WC gives TaNbW2S4Se4 [P-6m2] (ε_biax = +1.6% in the (0001) plane) (remark: doubtful: it includes the strain energy of another functional's geometry) a total energy per atom referenced to zero strain of 4.068 meV atom⁻¹.
PET-OMat-S (machine-learned potential) gives Ti4PtAl7 [Pmmm] a polycrystalline shear modulus in the Voigt-Reuss-Hill approximation of 66.10 GPa, an E_Hill of 166.8 GPa, an isotropic Poisson ratio (VRH) of 0.262, a longitudinal acoustic velocity (polycrystalline average) of 6.373 km/s, a transverse elastic wave velocity in the polycrystal of 3.618 km/s and a Debye temperature Θ_D from the average sound velocity of 477.6 K.